{"formula": "ordered NbAs0.5P0.5", "sg": "Pc", "case": "[100]–[010] shear strain: +3.6%", "xc": "DFT-PBEsol", "remark": "without LO-TO splitting", "highest phonon wavenumber at q = 0 (without LO–TO splitting) [cm^-1]": 375}
{"formula": "lanthanum mercury silicide LaHgSi", "sg": "P6_3/mmc", "xc": "DFT-r2SCAN", "DOS within ~0.2 eV of E_F [states/eV per atom]": 0.555, "polycrystalline shear modulus in the Voigt-Reuss-Hill approximation [GPa]": 51.67, "E_Hill [GPa]": 127.5, "elastic stiffness c11 [GPa]": 168.2, "elastic stiffness c12 [GPa]": 59.30, "elastic stiffness c13 [GPa]": 41.61}
{"formula": "potassium thallium indium iodide K2Tl3InI6", "sg": "C2", "xc": "DFT-PBEsol", "compression modulus [GPa]": 16}
{"formula": "Sn3Ge2C", "sg": "I-4m2", "case": "+2% uniaxial strain along [001], other dimensions held", "xc": "DFT-HSE06", "min. optical phonon freq. at Γ (imag. as negative) [cm^-1]": 54.33}
{"formula": "Zr2AuZn", "sg": "Cmmm", "xc": "HSE03", "calculated VBM–CBM gap [eV]": 0.00}
{"formula": "beryllium silver bromide BeAg2Br4", "sg": "I-42m", "xc": "DFT-PBEsol", "min. optical phonon freq. at Γ (imag. as negative) [cm^-1]": 23.54, "ε_∞ (isotropic average)": 3.908, "static refractive index n(0) averaged over directions": 1.977, "extraordinary minus ordinary refractive index": -0.004}
{"formula": "cesium silver fluoride Cs2AgF3", "sg": "Immm", "xc": "vdW-DF3-opt1", "formation energy per atom [eV per atom]": -2.19}
{"formula": "ZnAlSbS", "sg": "R3m", "xc": "PET-OMat-S (machine-learned potential)", "formation energy per atom [eV per atom]": -0.43}